r2SCAN+U predicts that Mn2PaF11 (space group C2/c) has a number of electrons in occupied 2p states per F atom of 5.5 and a fluorine 2p band centre (filled states only, valence band top at zero) of -3.20 eV. r2SCAN+rVV10 predicts that C7H7ClN4O (space group P-1) has a number of electrons in occupied 2p states per N atom of 3.0, a nitrogen 2p band centre (filled states only, valence band top at zero) of -4.58 eV, a number of electrons in occupied 3p states per Cl atom of 5.0 and a chlorine 3p band centre (filled states only, valence band top at zero) of -3.35 eV. r2SCAN predicts that Ca4SmO(BO3)3 (space group Cm) has a number of electrons in occupied 5d states per Sm atom of 1.2, a samarium 5d band centre (filled states only, valence band top at zero) of -2.28 eV, a number of electrons in occupied 2p states per B atom of 1.1, a boron 2p band centre (filled states only, valence band top at zero) of -4.14 eV, a number of electrons in occupied 2p states per O atom of 5.1 and an oxygen 2p band centre (filled states only, valence band top at zero) of -2.30 eV. r2SCAN gives Li2PaNpO6 (space group R-3) a number of electrons in occupied 6d states per Pa atom of 1.6, a protactinium 6d band centre (filled states only, valence band top at zero) of -4.65 eV, a number of electrons in occupied 5f states per Pa atom of 1.5, a protactinium 5f band centre (filled states only, valence band top at zero) of -3.35 eV, a number of electrons in occupied 6d states per Np atom of 1.5 and a neptunium 6d band centre (filled states only, valence band top at zero) of -4.65 eV.